GeSiO4 [Cmmm], +2.4% uniaxial strain along [001] by PBEsol -> unit-cell parameter a 6.011 Å, unit-cell edge length b 6.089 Å, unit cell dimension c 2.852 Å, density ρ 5.241 g cm⁻³, mean NN distance 1.812 Å, shortest Ge–X distance (X in the first shell) 1.879 Å
Co-Au-Ru-Al compound CoAuRuAl [Pmmm], at 9 GPa by PBEsol -> unit-cell parameter a 3.959 Å, unit-cell edge length b 3.314 Å, unit cell dimension c 3.976 Å, density ρ 12.22 g cm⁻³, mean NN distance 2.582 Å, mean Co-site bond distance (CN = 12) 2.658 Å
Hg4SSeTe2 [Pm], at 1.5 GPa by PBE -> unit-cell parameter a 6.301 Å, unit-cell edge length b 4.471 Å, unit cell dimension c 8.963 Å, density ρ 7.686 g cm⁻³, mean NN distance 2.668 Å, mean Hg-site bond distance (CN = 4) 2.743 Å
magnesium tin nitride (MgSnN2) [R3m], +2% uniaxial strain along [0001] by PBE -> unit-cell parameter a 3.427 Å, unit cell dimension c 17.31 Å, density ρ 4.838 g cm⁻³, mean NN distance 2.072 Å, shortest Sn–X distance (X in the first shell) 2.018 Å, maximum first-shell bond length around tin 2.166 Å